DFT results

r2SCAN predicts that CuPt3La2As4 (space group P-4m2, No. 115) has a zz component of the La electric-field-gradient tensor in its principal axis system of 2.04 ×10²¹ V/m², an asymmetry parameter of the electric field gradient at La of 0.12, an unsigned quadrupole coupling constant (QCC) of La of 10.1 MHz, a highest La NQR frequency of 2.17 MHz, a zz component of the Cu electric-field-gradient tensor in its principal axis system of 0.09 ×10²¹ V/m² and an asymmetry parameter of the electric field gradient at Cu of 0.00.